Calculated properties

| Crystal | Space group | System | measured | Theory | Result |
|---|---|---|---|---|---|
| Y₂O₃ | P6₃/mmc | - | Y2O3 (Ia-3): density = 5.045 g/cm³ (single crystal, 295 K); Y2O3 (cubic, Ia-3): cohesive energy = 7.2726 eV per atom (0 K) | DFT (r2SCAN) | crystal density 4.92 g/cm^3; energy above the lowest-energy combination of other phases 121 meV/atom; E_coh 7.10 eV/atom |
| ZnPtO₂ | P3m1 | - | - | DFT (r2SCAN) | crystal density 9.80 g/cm^3; energy above the lowest-energy combination of other phases 111 meV/atom; E_coh 4.18 eV/atom; total density of states (TDOS) at EF 0.17 per eV per atom |
| Mg2(CH2O2N)(BO3) | Ama2 | - | - | DFT (r2SCAN) | crystal density 1.75 g/cm^3; energy above the lowest-energy combination of other phases 59 meV/atom; E_coh 5.31 eV/atom |
| Fr₂BiCu₃F₁₁ | Pm | - | - | r2SCAN+U | crystal density 6.09 g/cm^3; energy above the lowest-energy combination of other phases 19 meV/atom |
| Ge₃MoN₄ | R3̄m | - | - | DFT (r2SCAN) | crystal density 6.23 g/cm^3; energy above the lowest-energy combination of other phases 214 meV/atom; E_coh 4.60 eV/atom; total density of states (TDOS) at EF 0.24 per eV per atom |
| Pt₃S₂ | P3̄m1 | - | - | r2SCAN+rVV10 | crystal density 11.80 g/cm^3; energy above the lowest-energy combination of other phases 295 meV/atom; E_coh 5.02 eV/atom; total density of states (TDOS) at EF 0.56 per eV per atom |
| Hf₂VO₆ | P4₂/mnm | - | - | r2SCAN+U | crystal density 7.99 g/cm^3; energy above the lowest-energy combination of other phases 75 meV/atom |
| ScFeSi | P6̄2m | - | - | DFT (r2SCAN) | crystal density 4.57 g/cm^3; energy above the lowest-energy combination of other phases 15 meV/atom; E_coh 5.04 eV/atom; total density of states (TDOS) at EF 0.36 per eV per atom |
| CuCoAuSe₃ | P2₁/c | - | - | r2SCAN+rVV10 | crystal density 8.72 g/cm^3; energy above the lowest-energy combination of other phases 55 meV/atom; E_coh 3.72 eV/atom; total density of states (TDOS) at EF 0.28 per eV per atom |
| Co₃Cu₅ | R3̄m | - | - | DFT (r2SCAN) | crystal density 9.18 g/cm^3; energy above the lowest-energy combination of other phases 40 meV/atom; E_coh 4.17 eV/atom; total density of states (TDOS) at EF 0.50 per eV per atom |
| Re₄Os₅B | P6̄m2 | - | - | DFT (r2SCAN) | crystal density 20.97 g/cm^3; energy above the lowest-energy combination of other phases 28 meV/atom; E_coh 7.72 eV/atom; total density of states (TDOS) at EF 0.54 per eV per atom |
| CuTi₂SbO₆ | P1̄ | - | - | r2SCAN+rVV10 | crystal density 5.49 g/cm^3; energy above the lowest-energy combination of other phases 99 meV/atom; E_coh 5.79 eV/atom; total density of states (TDOS) at EF 0.05 per eV per atom |
| CuNiCoFeO₄ | P2₁/m | - | - | r2SCAN+U | crystal density 6.00 g/cm^3; energy above the lowest-energy combination of other phases 35 meV/atom |
| tetragonal Mo₅Si₃ | I4/mcm | - | density = 8.21 g/cm³ (tetragonal T1, from lattice constants, X-ray) | DFT (r2SCAN) | crystal density 8.23 g/cm^3; energy above the lowest-energy combination of other phases -29 meV/atom; E_coh 5.66 eV/atom; total density of states (TDOS) at EF 0.50 per eV per atom |
| Fe₅B₂S | I4/mcm | - | - | DFT (r2SCAN) | crystal density 6.96 g/cm^3; energy above the lowest-energy combination of other phases 166 meV/atom; E_coh 4.99 eV/atom; total density of states (TDOS) at EF 0.54 per eV per atom |
| Ti₂CrSn₄ | C2/m | - | - | DFT (r2SCAN) | crystal density 6.83 g/cm^3; energy above the lowest-energy combination of other phases 73 meV/atom; E_coh 3.84 eV/atom; total density of states (TDOS) at EF 0.48 per eV per atom |
| Ba₂Mn₂Be₂As₂Te₃ | I4̄m2 | - | - | r2SCAN+rVV10 | crystal density 5.60 g/cm^3; energy above the lowest-energy combination of other phases 84 meV/atom; E_coh 3.92 eV/atom |
| BaY₂TiO₆ | P6₃/mcm | - | - | DFT (r2SCAN) | crystal density 4.24 g/cm^3; energy above the lowest-energy combination of other phases 153 meV/atom; E_coh 6.69 eV/atom |
| W26Bi | Im-3m | no spin | - | DFT (r2SCAN) | crystal density 18.99 g/cm^3; E_coh 7.62 eV/atom; total density of states (TDOS) at EF 0.382 per eV per atom |
| Y₂MgZrTe₆ | P2 | without spin polarization | - | r2SCAN+rVV10 | crystal density 5.43 g/cm^3; E_coh 4.46 eV/atom |
| CrSnF₇ | P2₁ | - | - | r2SCAN+U+rVV10 | crystal density 4.69 g/cm^3; energy above the lowest-energy combination of other phases 27 meV/atom |
| Na₂Mn₃O₄ | P3̄m1 | - | - | r2SCAN+U | crystal density 3.82 g/cm^3; energy above the lowest-energy combination of other phases 105 meV/atom |
| Mn₂Os₂O₇ | I4₁22 | - | - | r2SCAN+U | crystal density 7.92 g/cm^3; energy above the lowest-energy combination of other phases 59 meV/atom |
| Sb₂SiSe₅ | P3̄m1 | - | - | r2SCAN+rVV10 | crystal density 5.63 g/cm^3; energy above the lowest-energy combination of other phases 206 meV/atom; E_coh 3.15 eV/atom; total density of states (TDOS) at EF 0.15 per eV per atom |